Calculations on InN<sub>3</sub>O<sub>9</sub> in No. 9 with r²SCAN yield a static dielectric constant ε<sub>0</sub> of 5.0.
With r²SCAN, we obtain for SrO<sub>2</sub> in No. 15 a r.m.s. amplitude of vibration of strontium parallel to the a axis at 298 K of 0.089 Å, a square root of the b-axis mean-square displacement of Sr at 298 K of 0.089 Å, a √⟨u_c²⟩ of Sr at 298 K of 0.084 Å, a r.m.s. amplitude of vibration of oxygen parallel to the a axis at 298 K of 0.093 Å, a square root of the b-axis mean-square displacement of O at 298 K of 0.106 Å and a √⟨u_c²⟩ of O at 298 K of 0.101 Å.
Calculations on PtMnGeO<sub>6</sub> in No. 163 with r2SCAN+U yield a Mn RMS displacement per axis at 298 K of 0.050 Å, a Pt RMS displacement per axis at 298 K of 0.044 Å, a Ge RMS displacement per axis at 298 K of 0.052 Å and an O RMS displacement per axis at 298 K of 0.064 Å.
With r²SCAN, we obtain for Zr5Te4 in I4/m a Zr RMS displacement per axis at 0 K of 0.037 Å and a Te RMS displacement per axis at 0 K of 0.035 Å.
With r²SCAN, we obtain for Li<sub>2</sub>O<sub>2</sub> in No. 187 (remark: signs depend on the cell's orientation) a d22 coefficient for second-harmonic generation of -1.34 pm/V.
With r2SCAN+U, we obtain for CrIn<sub>2</sub>ScO<sub>6</sub> in No. 146 a vibrational Helmholtz free energy at 50 K of 66 meV per atom, a vibrational Helmholtz free energy at 100 K of 65 meV per atom, a vibrational Helmholtz free energy at 200 K of 57 meV per atom, a vibrational Helmholtz free energy at 298 K of 43 meV per atom, a vibrational Helmholtz free energy at 600 K of -39 meV per atom and a vibrational Helmholtz free energy at 1000 K of -204 meV per atom.
With r2SCAN + spin-orbit coupling, we obtain for mobile electrons in ZnGeAsP in No. 160 (remark: The undoped crystal's own electrons and holes change the coefficient by 10 μV/K or more up to 10¹⁹ per cm³ at 300 K, up to 10²⁰ at 600 K and up to 10²⁰ at 900 K, and the second set's often at heavier doping and lower temperature too. Those values hang on the overlap, and on giving electrons and holes the same relaxation time. r2SCAN can close a real gap. HSE06 gives these bands a gap of 0.04 eV) a thermoelectric power at 600 K and a carrier density of 1e+18 cm⁻³ of -74 μV K⁻¹, a thermoelectric power at 600 K and a carrier density of 1e+19 cm⁻³ of -83 μV K⁻¹, a thermoelectric power at 600 K and a carrier density of 1e+20 cm⁻³ of -125 μV K⁻¹ and a thermoelectric power at 600 K and a carrier density of 1e+21 cm⁻³ of -51 μV K⁻¹.
With r2SCAN+rVV10, we obtain for Bi<sub>2</sub>Ba<sub>5</sub>O<sub>2</sub> in No. 123 a mean on-site interatomic force constant (IFC) for Ba of 61 N/m, a mean on-site interatomic force constant (IFC) for Bi of 54 N/m and a mean on-site interatomic force constant (IFC) for O of 59 N/m.